Simulation summary

MACE-MPA-0+D3(BJ) (machine-learned potential) run on antiperovskite Ca3SnO (Pm-3m) finished: lowest optical phonon frequency at Γ (imaginary shown as negative) = 119.5 cm-1
PBE run on SnO2 (P42/mnm), on the lattice of PbO2 finished: lowest optical phonon frequency at Γ (imaginary shown as negative) = 120.6 cm-1
PET-OMAD-S (machine-learned potential) run on GeHfCSn (R3m, #160) finished: lowest optical phonon frequency at Γ (imaginary shown as negative) = 62.07 cm-1
r²SCAN+rVV10 run on Li2ZrWO6 (P4/m, #83) finished: lowest optical phonon frequency at Γ (imaginary shown as negative) = -261.2 cm-1